Q: What does PET-MAD-S 1.6 (machine-learned potential) give for trigonal Mo₄N₆WZr in P3m1 (+2.4% uniaxial strain along [1-100])?
A: The atomic volume is 10.5 Å3/atom.

Task: estimate the LDA result for hexagonal Ge₅Si in P6̄2m (remark: doubtful: the gap is so narrow that the bands may be crossed or inverted).
Answer: computed bandgap energy 0.14 eV

Task: estimate the PBE result for monoclinic O₄TiV in Pc (-2.25% uniaxial strain along [010]).
Answer: magnetic moment 0.17 μ_B/atom

Q: What does PBEsol give for orthorhombic NiW in Pmm2 (-1% biaxial strain in the (001) plane)?
A: The density of electronic states g(E) within roughly 0.2 eV on either side of the Fermi level is 0.900 states/eV per atom, the E_strain is 3.479 meV atom⁻¹ and the average in-plane stress (tensile positive) is -4.053 GPa.

Task: estimate the bond-order (force field) result for TeZn (-1% biaxial strain in the (110) plane).
Answer: E_strain 1.583 meV atom⁻¹ and average in-plane stress (tensile positive) -0.923 GPa

Task: estimate the PET-OMat-S (machine-learned potential) result for IrNi2Si6 in Immm.
Answer: formation energy per atom -0.42 eV/atom

Task: estimate the PET-OMat-S (machine-learned potential) result for a nanosheet of CdCl₄Mn (-2% uniaxial strain in its plane, at right angles to a shortest lattice vector).
Answer: E_strain 1.432 meV atom⁻¹ and uniaxial stress (tension positive) -0.544 N/m

Task: estimate the PBEsol result for orthorhombic NbSi₆V₂ in C222 (at 6 GPa).
Answer: computed bandgap energy 0.00 eV